[PET-OMat-S (machine-learned potential)] Cd5 Mg1 S6 in P3m1, arsenic atom occupying a sulfur lattice site (site 2 of 6), substituted fraction x = 1/18: substitutional energy = 2.01 eV
[hybrid DFT (HSE06)] Pd5Al2 in P-1, neutral Al vacancy, 28-atom cell: DOS within ~0.4 eV of EF = 0.293 states/eV per atom